DFT results

| Formula | Space group | Theory | Result |
|---|---|---|---|
| rubidium neptunium vanadium selenide (Rb3NpV2Se6) | C2/m | r2SCAN+rVV10 | Bader volume averaged over Rb sites 27.1 Å^3; Bader volume averaged over Np sites 20.5 Å^3; Bader volume averaged over V sites 11.8 Å^3; Bader volume averaged over Se sites 32.8 Å^3 |
| Cs3WCl8 | Cmc21 | r2SCAN+U+rVV10 | Bader volume averaged over Cs sites 38.1 Å^3; Bader volume averaged over W sites 11.7 Å^3; Bader volume averaged over Cl sites 32.2 Å^3 |
| cesium rubidium gallium oxide (Cs2RbGaO3) | C2/m | DFT (r2SCAN) | Bader volume averaged over Cs sites 33.1 Å^3; Bader volume averaged over Rb sites 25.9 Å^3; Bader volume averaged over Ga sites 9.7 Å^3; Bader volume averaged over O sites 18.3 Å^3 |
| intermetallic Y3MnGa3 | C2/m | DFT (r2SCAN) | Bader volume averaged over Y sites 17.8 Å^3; Bader volume averaged over Mn sites 19.2 Å^3; Bader volume averaged over Ga sites 28.2 Å^3 |
| Lu(CH3ON)2(HCO2)3 | C2 | DFT (r2SCAN) | Bader volume averaged over N sites 16.6 Å^3; Bader volume averaged over H sites 4.6 Å^3; Bader volume averaged over Lu sites 11.6 Å^3; Bader volume averaged over C sites 6.2 Å^3; Bader volume averaged over O sites 15.2 Å^3 |
| intermetallic Li4Sr2PbSn | Pmm2 | DFT (r2SCAN) | Bader volume averaged over Li sites 4.3 Å^3; Bader volume averaged over Sr sites 24.5 Å^3; Bader volume averaged over Pb sites 72.9 Å^3; Bader volume averaged over Sn sites 72.5 Å^3 |
| CsCl-type plutonium monotelluride | - | r2SCAN+rVV10 | Bader volume averaged over Pu sites 23.6 Å^3; Bader volume averaged over Te sites 31.6 Å^3 |
| intermetallic Zr2AgAu | P4mm | DFT (r2SCAN) | Bader volume averaged over Zr sites 17.4 Å^3; Bader volume averaged over Ag sites 20.3 Å^3; Bader volume averaged over Au sites 23.5 Å^3 |
| intermetallic VCuAu | P4/nmm | DFT (r2SCAN) | Bader volume averaged over V sites 12.9 Å^3; Bader volume averaged over Cu sites 11.6 Å^3; Bader volume averaged over Au sites 18.4 Å^3 |
| HfZrGe2Sb2 | P4mm | DFT (r2SCAN) | Bader volume averaged over Hf sites 14.8 Å^3; Bader volume averaged over Zr sites 14.9 Å^3; Bader volume averaged over Ge sites 20.5 Å^3; Bader volume averaged over Sb sites 27.5 Å^3 |
| barium zinc iron fluoride (Ba2ZnFe2F14) | Pc | r2SCAN+U | Bader volume averaged over Ba sites 23.0 Å^3; Bader volume averaged over Zn sites 8.2 Å^3; Bader volume averaged over Fe sites 6.9 Å^3; Bader volume averaged over F sites 13.7 Å^3 |
| intermetallic Pd4Cu3Ag2 | C2/m | DFT (r2SCAN) | Bader volume averaged over Pd sites 16.0 Å^3; Bader volume averaged over Cu sites 11.7 Å^3; Bader volume averaged over Ag sites 15.2 Å^3 |
| intermetallic Sc2ZnAl5 | Pbam | DFT (r2SCAN) | Bader volume averaged over Sc sites 11.5 Å^3; Bader volume averaged over Zn sites 19.2 Å^3; Bader volume averaged over Al sites 18.6 Å^3 |
| erbium iron silicide (Er3FeSi3) | C2/m | DFT (r2SCAN) | Bader volume averaged over Er sites 16.6 Å^3; Bader volume averaged over Fe sites 15.5 Å^3; Bader volume averaged over Si sites 23.3 Å^3 |
| NaSbSeS | R3m | DFT (r2SCAN) | Bader volume averaged over Na sites 9.6 Å^3; Bader volume averaged over Sb sites 21.2 Å^3; Bader volume averaged over Se sites 34.9 Å^3; Bader volume averaged over S sites 31.6 Å^3 |
| barium rhodium iridium oxide (Ba3Rh2IrO9) | R-3m | DFT (r2SCAN) | Bader volume averaged over Ba sites 22.3 Å^3; Bader volume averaged over Rh sites 10.5 Å^3; Bader volume averaged over Ir sites 11.3 Å^3; Bader volume averaged over O sites 12.2 Å^3 |
| AcNiSbH | P3m1 | DFT (r2SCAN) | Bader volume averaged over Ac sites 24.7 Å^3; Bader volume averaged over Ni sites 16.2 Å^3; Bader volume averaged over Sb sites 31.5 Å^3; Bader volume averaged over H sites 6.9 Å^3 |
| SrFeP2O7 | P21/c | r2SCAN+U | Bader volume averaged over Sr sites 16.9 Å^3; Bader volume averaged over Fe sites 10.9 Å^3; Bader volume averaged over P sites 2.8 Å^3; Bader volume averaged over O sites 15.4 Å^3 |
| LaY4Cu5 | P4/mmm | DFT (r2SCAN) | Bader volume averaged over La sites 24.0 Å^3; Bader volume averaged over Y sites 16.7 Å^3; Bader volume averaged over Cu sites 24.6 Å^3 |
| intermetallic YRhBi2 | I4/mmm | r2SCAN+rVV10 | Bader volume averaged over Y sites 16.4 Å^3; Bader volume averaged over Rh sites 20.6 Å^3; Bader volume averaged over Bi sites 30.5 Å^3 |
| Ba2Sb2O7 | Imma | DFT (r2SCAN) | Bader volume averaged over Ba sites 22.7 Å^3; Bader volume averaged over Sb sites 9.4 Å^3; Bader volume averaged over O sites 14.1 Å^3 |
| strontium platinum zinc antimonide (Sr2Pt4ZnSb3) | P-4m2 | DFT (r2SCAN) | Bader volume averaged over Sr sites 18.8 Å^3; Bader volume averaged over Pt sites 25.8 Å^3; Bader volume averaged over Zn sites 15.1 Å^3; Bader volume averaged over Sb sites 22.5 Å^3 |
| intermetallic Mg2AgGa2 | P4/mbm | DFT (r2SCAN) | Bader volume averaged over Mg sites 7.0 Å^3; Bader volume averaged over Ag sites 26.2 Å^3; Bader volume averaged over Ga sites 26.8 Å^3 |
| intermetallic CrPt6Ga | P4/mmm | DFT (r2SCAN) | Bader volume averaged over Cr sites 9.4 Å^3; Bader volume averaged over Pt sites 16.6 Å^3; Bader volume averaged over Ga sites 10.3 Å^3 |
| Ca2Pd4GeAs3 | P-4m2 | DFT (r2SCAN) | Bader volume averaged over Ca sites 14.0 Å^3; Bader volume averaged over Pd sites 20.1 Å^3; Bader volume averaged over Ge sites 18.3 Å^3; Bader volume averaged over As sites 20.9 Å^3 |
| iron(II) sulfite (FeSO3) | Pnma | r2SCAN+U | Bader volume averaged over Fe sites 10.0 Å^3; Bader volume averaged over S sites 9.5 Å^3; Bader volume averaged over O sites 12.4 Å^3 |
| C8H8Ag2CoN6O11 | P-1 | r2SCAN+rVV10 | Bader volume averaged over Ag sites 22.1 Å^3; Bader volume averaged over Co sites 9.2 Å^3; Bader volume averaged over C sites 6.3 Å^3; Bader volume averaged over O sites 16.1 Å^3; Bader volume averaged over N sites 11.2 Å^3; Bader volume averaged over H sites 1.5 Å^3 |
| strontium digallide (SrGa2) | P6/mmm | DFT (r2SCAN) | Bader volume averaged over Sr sites 20.9 Å^3; Bader volume averaged over Ga sites 28.0 Å^3 |
| intermetallic Au6Zn2In | C2/m | DFT (r2SCAN) | Bader volume averaged over Au sites 19.8 Å^3; Bader volume averaged over Zn sites 11.6 Å^3; Bader volume averaged over In sites 16.0 Å^3 |
| CaNiCu2 | R3m | DFT (r2SCAN) | Bader volume averaged over Ca sites 14.9 Å^3; Bader volume averaged over Ni sites 18.4 Å^3; Bader volume averaged over Cu sites 18.2 Å^3 |
| strontium iron hydride (Sr2FeH6) | Fm-3m | DFT (r2SCAN) | Bader volume averaged over Sr sites 17.9 Å^3; Bader volume averaged over Fe sites 11.3 Å^3; Bader volume averaged over H sites 9.0 Å^3 |
| Na2YSbTe4 | P2/m | r2SCAN+rVV10 | Bader volume averaged over Na sites 10.2 Å^3; Bader volume averaged over Y sites 16.5 Å^3; Bader volume averaged over Sb sites 24.7 Å^3; Bader volume averaged over Te sites 47.0 Å^3 |